Computed values

With r²SCAN+rVV10, we obtain for a neutral sulfur vacancy in HfS2 (hafnium disulphide) in R-3m (6c position, (x, y, z) = (0, 0, 0.21), sulfur-rich environment) a unrelaxed formation energy of 4.58 eV and a change of net moment of 0.0 μB.

With DFT-HSE06, we obtain for the (011) Y2IrO6 surface in P21/c (O termination above Y, O and O, from the bulk band edges) an ionization energy of 6.17 eV.

Calculations on an isolated Sn impurity in Cu2MnAl Heusler alloy with DFT-r2SCAN (remark: it replaces Al) yield a heat of solution at saturation of 0.43 eV and a change of volume of 8.0 Å³ per solute atom.

With r²SCAN with HSE06 band edges, we obtain for nitrogen on the sulfur site in Mg5CdS6 in C2/m (Wyckoff site 8j, x = 0.24, y = 0.17, z = 0.25, optimal growth conditions for forming the defect) a formation energy with Fermi level in mid gap of 2.14 eV.